α-quartz SiO2 [P3221], pair made of C replacing O and K in an interstitial position, charge 0, spin 1/2, about C1 symmetry, nucleus: K with 8 O at 2.48 to 3.01 Å, part of the defect, 4.96 Å from the atom with the most spin | r2SCAN on HSE06 geometries (remark: the isotropic part lacks core polarization) | ³⁹K isotropic hyperfine coupling constant A_iso: -0.06 MHz | anisotropic ³⁹K hyperfine constant b (A∥ = a + 2b): 0.03 MHz